Simulation summary

Crystal; Space group; Method; Result
ordered K0.5Rb0.5MgAgTe2; C222; HSE; K–neighbour distance averaged over the 8 closest atoms 3.861 Å
rubidium potassium sodium hydride (RbKNa4H6); C2/m; r²SCAN; "K–neighbour distance averaged over the 8 closest atoms 3.031 Å; Rb–neighbour distance averaged over the 8 closest atoms 3.045 Å"